We ran r2SCAN on Ti3Fe4Ge4 in Immm, No. 71 and found that its average atomic basin volume of titanium from Bader analysis is 10.9 Å3, its average atomic basin volume of iron from Bader analysis is 12.9 Å3 and its average atomic basin volume of germanium from Bader analysis is 18.5 Å3. When AgCrSe2 in R-3m is calculated with r2SCAN, the average atomic basin volume of silver from Bader analysis is 19.3 Å3, the average atomic basin volume of chromium from Bader analysis is 10.9 Å3 and the average atomic basin volume of selenium from Bader analysis is 24.7 Å3.